{"formula": "Si dangling bond (backed by one Ge, one O and one Si) with B in place of the Si near the interface of SiO2 on Si0.5Ge0.5(001) strained to Si", "case": "0.7 Å into the Si0.5Ge0.5 from interface 2", "xc": "HISS", "remark": "one site in one model; not checked against measurements", "passivation reaction energy (negative if exothermic) exchanging atoms with α-rhombohedral B and Si (Fermi level at mid-gap of Si0.5Ge0.5) [eV]": -0.44}